| Formula | Case | Method | Remark | Result |
|---|---|---|---|---|
| cyclo[CCHCH(O)CHCHCH]* → cyclo[CCCH(O)CHCHCH]* + H* on Rh(211) | - | harmonic transition-state theory on rev-vdW-DF2 | this method missed its lab check on barriers | log10 of the forward rate constant in s⁻¹ (200 °C) 11.4; log10 of the forward rate constant in s⁻¹ (300 °C) 11.7; log10 of the forward rate constant in s⁻¹ (400 °C) 12.0; log10 of the backward rate constant in s⁻¹ (300 °C, per site at unit coverages) 7.1 |
| hydrogen-transfer step HCOOH* + Me-amd* → HCOO* + HMe-amd* over Ni(111) | HMe-amd: N,N'-dimethylacetamidine, Me-amd: N,N'-dimethylacetamidinate | harmonic transition-state theory on rev-vdW-DF2 | this method missed its lab check on barriers | log10 of the forward rate constant in s⁻¹ (200 °C, per site at unit coverages) 8.3; log10 of the forward rate constant in s⁻¹ (300 °C, per site at unit coverages) 8.8; log10 of the forward rate constant in s⁻¹ (400 °C, per site at unit coverages) 9.3; log10 of the backward rate constant in s⁻¹ (300 °C, per site at unit coverages) 7.3 |
| SiI$_3$OH* → SiI$_2$OH* + I* on the Si-terminated (10$\bar{1}$1) surface of hexagonal MoSi$_2$ | - | harmonic transition-state theory on rev-vdW-DF2 | this method missed its lab check on barriers | log10 of the forward rate constant in s⁻¹ (200 °C) 5.9; log10 of the forward rate constant in s⁻¹ (300 °C) 7.0; log10 of the forward rate constant in s⁻¹ (400 °C) 7.8; log10 of the reaction probability per collision from the gas (300 °C) -4.4 |
| the reaction Mo(CH2CHCH2)Cp(CO)2* + O* → Mo(CH2CHCH2)Cp(CO)* + CO2* on Mo(321) | - | harmonic transition-state theory on optB88-vdW//rev-vdW-DF2 | the same calculation in rev-vdW-DF2 missed its lab check on barriers; the barrier may be far too high, as the path may not begin at the reactant's lowest pose; only an estimate, as no saddle converged | log10 of the forward rate constant in s⁻¹ (200 °C, per site at unit coverages) -23.9; log10 of the forward rate constant in s⁻¹ (300 °C, per site at unit coverages) -17.3; log10 of the forward rate constant in s⁻¹ (400 °C, per site at unit coverages) -12.6; log10 of the backward rate constant in s⁻¹ (300 °C, per site at unit coverages) -14.0 |
| C$_2$H$_4$(ads) → CH$_2$CH(ads) + H(ads) on Si-terminated NiSi$_2$(111) | - | harmonic transition-state theory on r2SCAN+rVV10//rev-vdW-DF2 | the same calculation in rev-vdW-DF2 missed its lab check on barriers | log10 of the forward rate constant in s⁻¹ (200 °C) -0.7; log10 of the forward rate constant in s⁻¹ (300 °C) 1.7; log10 of the forward rate constant in s⁻¹ (400 °C) 3.3; log10 of the backward rate constant in s⁻¹ (300 °C, per site at unit coverages) 3.0; log10 of the reaction probability per collision from the gas (300 °C) -4.2 |
| decomposition of adsorbed AlH to Al and H adatoms over aluminum-terminated RuAl(100) | - | harmonic transition-state theory on rev-vdW-DF2 | this method missed its lab check on barriers | log10 of the forward rate constant in s⁻¹ (200 °C) 5.4; log10 of the forward rate constant in s⁻¹ (300 °C) 6.7; log10 of the forward rate constant in s⁻¹ (400 °C) 7.6; log10 of the backward rate constant in s⁻¹ (300 °C, per site at unit coverages) 9.7 |
| CH$_3$N(CH$_2$)NH$_2$(a) → CH$_3$N(CH)NH$_2$(a) + H(a) on the Co(0001) facet | - | harmonic transition-state theory on optB88-vdW//rev-vdW-DF2 | the same calculation in rev-vdW-DF2 missed its lab check on barriers | log10 of the forward rate constant in s⁻¹ (200 °C) 8.2; log10 of the forward rate constant in s⁻¹ (300 °C) 9.1; log10 of the forward rate constant in s⁻¹ (400 °C) 9.7; log10 of the backward rate constant in s⁻¹ (300 °C, per site at unit coverages) 7.6 |
| WHBr(a) → WBr(a) + H(a) on the W(110) facet | - | harmonic transition-state theory on rev-vdW-DF2 | this method missed its lab check on barriers | log10 of the forward rate constant in s⁻¹ (200 °C) 7.2; log10 of the forward rate constant in s⁻¹ (300 °C) 8.3; log10 of the forward rate constant in s⁻¹ (400 °C) 9.0; log10 of the backward rate constant in s⁻¹ (300 °C, per site at unit coverages) 9.7 |
| reaction Al(CH3CH(CH2)CH3)2(CH3)* → Al(CH3CH(CH2)CH3)2* + CH3* on Al-terminated Al3Ta(110) | - | harmonic transition-state theory on rev-vdW-DF2 | this method missed its lab check on barriers; a bond is so stretched that an adsorbate may be little more than its pieces | log10 of the forward rate constant in s⁻¹ (200 °C) 7.8; log10 of the forward rate constant in s⁻¹ (300 °C) 8.7; log10 of the forward rate constant in s⁻¹ (400 °C) 9.4 |
| reaction Al(iPr-amd)(CH3)2* → Al(iPr-amd)(CH3)* + CH3* on Al-terminated θ-CuAl2(001) | iPr-amd: N,N'-diisopropylacetamidinate | harmonic transition-state theory on optB88-vdW//rev-vdW-DF2 | the same calculation in rev-vdW-DF2 missed its lab check on barriers; the barrier may be too low, as DFT didn't follow the whole path | log10 of the forward rate constant in s⁻¹ (200 °C) 8.9; log10 of the forward rate constant in s⁻¹ (300 °C) 9.8; log10 of the forward rate constant in s⁻¹ (400 °C) 10.4; log10 of the backward rate constant in s⁻¹ (300 °C, per site at unit coverages) 6.4; log10 of the reaction probability per collision from the gas (300 °C) -2.3 |
| the reaction CHCHC(O)CHCCHC* + O* → CCHC(O)CHCCHC* + OH* on Ru(0001) | - | harmonic transition-state theory on RPBE//rev-vdW-DF2 | - | log10 of the forward rate constant in s⁻¹ (200 °C, per site at unit coverages) -0.9; log10 of the forward rate constant in s⁻¹ (300 °C, per site at unit coverages) 1.6; log10 of the forward rate constant in s⁻¹ (400 °C, per site at unit coverages) 3.4; log10 of the backward rate constant in s⁻¹ (300 °C, per site at unit coverages) 4.1 |
| MoH$_2$(ads) → MoH(ads) + H(ads) on Si-terminated Mo$_5$Si$_3$(110) | - | harmonic transition-state theory on rev-vdW-DF2 | this method missed its lab check on barriers | log10 of the forward rate constant in s⁻¹ (200 °C) 12.9; log10 of the forward rate constant in s⁻¹ (300 °C) 12.9; log10 of the forward rate constant in s⁻¹ (400 °C) 13.0; log10 of the backward rate constant in s⁻¹ (300 °C, per site at unit coverages) 12.7 |
| reaction AlCpCl2* → AlCpCl* + Cl* on Al/Rh-terminated RhAl(110) | - | harmonic transition-state theory on RPBE//rev-vdW-DF2 | - | log10 of the forward rate constant in s⁻¹ (200 °C) 9.3; log10 of the forward rate constant in s⁻¹ (300 °C) 9.8; log10 of the forward rate constant in s⁻¹ (400 °C) 10.2; log10 of the backward rate constant in s⁻¹ (300 °C, per site at unit coverages) 9.0; log10 of the reaction probability per collision from the gas (300 °C) -1.5 |
| elementary step AlH(CH$_3$)$_2$* → Al(CH$_3$)$_2$* + H* over Al/Ni-terminated NiAl(110) with 12.8 Al adatoms per nm² | periodic surface cell of 0.94 square nanometres | harmonic transition-state theory on r2SCAN+rVV10//rev-vdW-DF2 | the same calculation in rev-vdW-DF2 missed its lab check on clean surfaces' barriers; the surface itself rearranges | log10 of the forward rate constant in s⁻¹ (200 °C) 10.6; log10 of the forward rate constant in s⁻¹ (300 °C) 11.1; log10 of the forward rate constant in s⁻¹ (400 °C) 11.4; log10 of the reaction probability per collision from the gas (300 °C) 0.0 |
| decomposition of surface-bound N$_2$H$_4$ to 2 surface-bound NH$_2$ fragments on the Cu(111) facet | - | harmonic transition-state theory on optB88-vdW//rev-vdW-DF2 | the same calculation in rev-vdW-DF2 missed its lab check on barriers | log10 of the forward rate constant in s⁻¹ (200 °C) 6.0; log10 of the forward rate constant in s⁻¹ (300 °C) 7.2; log10 of the forward rate constant in s⁻¹ (400 °C) 8.1; log10 of the backward rate constant in s⁻¹ (300 °C, per site at unit coverages) -0.8; log10 of the reaction probability per collision from the gas (300 °C) -1.8 |
| HN(CH$_3$)$_2$(ads) → CH$_3$NHCH$_2$(ads) + H(ads) on Si-terminated CoSi$_2$(111) | - | harmonic transition-state theory on r2SCAN+rVV10//rev-vdW-DF2 | the same calculation in rev-vdW-DF2 missed its lab check on barriers | log10 of the forward rate constant in s⁻¹ (200 °C) 1.3; log10 of the forward rate constant in s⁻¹ (300 °C) 3.2; log10 of the forward rate constant in s⁻¹ (400 °C) 4.5; log10 of the backward rate constant in s⁻¹ (300 °C, per site at unit coverages) 4.8; log10 of the reaction probability per collision from the gas (300 °C) -2.0 |
| CH$_2$(a) → CH(a) + H(a) on the Ir(111) facet | - | harmonic transition-state theory on RPBE//rev-vdW-DF2 | the saddle is mainly another motion than the bond's breaking | log10 of the forward rate constant in s⁻¹ (200 °C) 11.9; log10 of the forward rate constant in s⁻¹ (300 °C) 12.0; log10 of the forward rate constant in s⁻¹ (400 °C) 12.1; log10 of the backward rate constant in s⁻¹ (300 °C, per site at unit coverages) 5.5 |
| reaction Hf(N(CH3)2)(NH)* → Hf(N(CH3)2)N* + H* on Hf/N-terminated HfN(100) | - | harmonic transition-state theory on rev-vdW-DF2 | this method missed its lab check on barriers; the program warned about an electronic state; the barrier may be too low, as DFT didn't follow the whole path | log10 of the forward rate constant in s⁻¹ (200 °C) 1.3; log10 of the forward rate constant in s⁻¹ (300 °C) 3.3; log10 of the forward rate constant in s⁻¹ (400 °C) 4.8; log10 of the backward rate constant in s⁻¹ (300 °C, per site at unit coverages) 7.1 |
| reaction RhH(PF3)4* → RhH(PF3)3* + PF3* on Si-terminated MnP-type RhSi(011) (axes b < a < c) precovered with 5.1 I per nm² | periodic surface cell of 1.58 square nanometres | harmonic transition-state theory on rev-vdW-DF2 | this method missed its lab check on clean surfaces' barriers; the layer rearranges into a higher form than its reference, and a lower one may exist; the search may have missed a lower arrangement of the layer; may be too fast, as any rise to the separated fragments isn't counted | log10 of the forward rate constant in s⁻¹ (200 °C) 1.5; log10 of the forward rate constant in s⁻¹ (300 °C) 3.4; log10 of the forward rate constant in s⁻¹ (400 °C) 4.8; log10 of the reaction probability per collision from the gas (300 °C, if the layer doesn't block it) -11.1 |
| Mo(CO)$_2$_ads → Mo(CO)_ads + CO_ads on Mo$_2$N(001) (β phase, Mo/N surface termination) | - | harmonic transition-state theory on r2SCAN+rVV10//rev-vdW-DF2 | the same calculation in rev-vdW-DF2 missed its lab check on barriers; the surface itself rearranges; the saddle has no imaginary mode on a rigid slab | log10 of the forward rate constant in s⁻¹ (200 °C) 1.9; log10 of the forward rate constant in s⁻¹ (300 °C) 3.8; log10 of the forward rate constant in s⁻¹ (400 °C) 5.2 |
| CH$_3$CH$_2$CH$_3$(ads) → CH$_3$CH$_2$CH$_2$(ads) + H(ads) on Si-terminated Mo$_3$Si(110) | - | harmonic transition-state theory on rev-vdW-DF2 | this method missed its lab check on barriers; the barrier may be too low, as DFT didn't follow the whole path | log10 of the forward rate constant in s⁻¹ (200 °C) 0.8; log10 of the forward rate constant in s⁻¹ (300 °C) 2.7; log10 of the forward rate constant in s⁻¹ (400 °C) 4.0; log10 of the backward rate constant in s⁻¹ (300 °C, per site at unit coverages) 5.1; log10 of the reaction probability per collision from the gas (300 °C) -9.6 |
| reaction Al(CH3CH(CH2)CH3)(CH3CH(CH3)O)* → Al(CH3CH(CH3)O)* + CH3CH(CH2)CH3* on Al-terminated Al3Ti(110) | - | harmonic transition-state theory on RPBE//rev-vdW-DF2 | - | log10 of the forward rate constant in s⁻¹ (200 °C) 2.8; log10 of the forward rate constant in s⁻¹ (300 °C) 4.6; log10 of the forward rate constant in s⁻¹ (400 °C) 5.8; log10 of the backward rate constant in s⁻¹ (300 °C, per site at unit coverages) 9.1 |
| CH$_3$C(C)C(C)CH$_3$(ad) → 2 CH$_3$CC(ad) on RuSi(110) (CsCl type, Ru/Si-terminated) | - | harmonic transition-state theory on rev-vdW-DF2 | this method missed its lab check on barriers | log10 of the forward rate constant in s⁻¹ (200 °C) -4.9; log10 of the forward rate constant in s⁻¹ (300 °C) -1.5; log10 of the forward rate constant in s⁻¹ (400 °C) 0.9; log10 of the backward rate constant in s⁻¹ (300 °C, per site at unit coverages) 4.3 |
| reaction H2* + F* → HF* + H* on Si-terminated C49-TiSi2(021) (axes a < c < b) | - | harmonic transition-state theory on rev-vdW-DF2 | this method missed its lab check on barriers | log10 of the forward rate constant in s⁻¹ (200 °C, per site at unit coverages) -3.2; log10 of the forward rate constant in s⁻¹ (300 °C, per site at unit coverages) -1.0; log10 of the forward rate constant in s⁻¹ (400 °C, per site at unit coverages) 0.5; log10 of the backward rate constant in s⁻¹ (300 °C, per site at unit coverages) 8.0 |